r2SCAN run on monoclinic HfO2 (space group P21/c), F on O's site next to interstitial N, in its lowest form at each charge (remark: the pair may not be bound; not checked against measurements) finished: transition level above valence band (+3/+2) = 1.05 eV, pressure coefficient of the transition level's height above the valence band (+3/+2) = -14 meV/GPa, pressure coefficient of the transition level's depth below the conduction band (+3/+2) = 20 meV/GPa